full-Heusler MnCo2Al by TM → volume per atom 11 Å³ per atom
tetragonal MgFeGa in I4mm by optB88-vdW (remark: not the ground state; doubtful: it includes the strain energy of another functional's geometry) → formation energy 0.1 eV/atom
TlInTe2 in I-4m2, on the lattice of CsInTe2 by HSE06 → computed band gap 1.0 eV [experimental value: unstrained TlInTe2 (I4/mcm): band gap = 0.86 eV (indirect)]
trigonal BaIr2O6 in P-31m by MACE-MPA-0 (machine-learned potential) → shear modulus (VRH average) 25.97 GPa, E_VRH 70.74 GPa, c11 160.7 GPa, c12 101.6 GPa, c13 50.63 GPa, c33 96.07 GPa
Mo2RuIr5Al4 in I4/mmm by PET-OMAD-S (machine-learned potential) → incompressibility 255 GPa
hexagonal Ta5Zn in P-62m by PBEsol → volume per atom 17 Å³ per atom
trigonal Ni2In3 in P-3m1, uniaxially strained by +1.6% along [11-20], zero transverse strain by r²SCAN → lowest zone-center optical phonon frequency (negative if imaginary) 107.4 cm-1
orthorhombic InGa3PSb2As in Pmm2 by LDA → lowest zone-center optical phonon frequency (negative if imaginary) 52.46 cm-1
Nb6PtAu in Pm-3 by PBEsol+DMFT → max. long-lived d moment (PM state) 0.172 μ_B, largest instantaneous d-electron local moment 1.746 μ_B, QP mass enhancement 1.134
rhombohedral Sr2RuGa in R3m, pressure: 3 GPa by HSEsol (remark: without LO-TO splitting) → highest optical phonon frequency at Γ 272 cm-1
Ba4CaTe5 in I4/mmm by PBEsol → εs 16
tetragonal Ca2WSeO8 in I-4 by LDA → enthalpy of mixing ΔH_mix from the I41/a end members CaWO4 and CaSeO4 -3.173 meV/atom